Calculated properties

* GeSSe, Cl substituting for S in a sheet, 1 in 12: DFT-PBE (remark: doubtful: it includes the strain energy of another functional's geometry) substitution energy -1.2 eV
* NbSeTe in P-3m1: PBE+D3(BJ) calculated band gap 0.0 eV
* NbWTe4 in P-6m2, no. 187, neutral Te-site vacancy (next to 3 W), 24-site supercell, all Δμ = 0 relative to the elemental phases: PET-MAD-S 1.6 (machine-learned potential) (remark: doubtful: it includes the strain energy of another functional's geometry) defect formation energy 3.1 eV
* SrBiSbO6 in P312, no. 149: DFT-PBEsol mean electron mass 0.43 m_e
* LaSn2 in Cmmm, (100) surface, 6.8 Å film: revPBE (remark: doubtful: it includes the strain energy of another functional's geometry) surface energy 0.7 J/m2
* RhCuAl4 in I422, (100) surface, 6.0 Å film: DFT-PBEsol work function 4.4 eV
* B2CTe, nanosheet: DFT-PBE density of states within about 0.4 eV of the Fermi level 0.243 states/eV per atom
* W4Mo3 in I4/mmm, no. 139: DFT-PBEsol lowest optical phonon at the zone centre (negative if imaginary) 83.31 cm⁻¹